When Bi on Ni's site in amorphous Ni60Nb40 (mean over sites) is calculated with RPBE on r2SCAN geometries (remark: the same calculation in r2SCAN missed its lab check; a learned potential made the glass; only 1 site gave a value; sites were chosen for an easy hop of the host's atom), the ΔQ relative to Ni self-diffusion (ΔEm − Eb, vacancy mechanism, Eb > 0 for attraction) is -0.58 eV.

We ran PBEsol on r2SCAN geometries on Si on Ni's site in amorphous Ni50Zr50 (mean over sites) (remark: the same calculation in r2SCAN missed its lab check; a learned potential made the glass; only 2 sites gave a value; sites were chosen for an easy hop of the host's atom) and found that its ΔQ relative to Ni self-diffusion (ΔEm − Eb, vacancy mechanism, Eb > 0 for attraction) is 0.26 eV.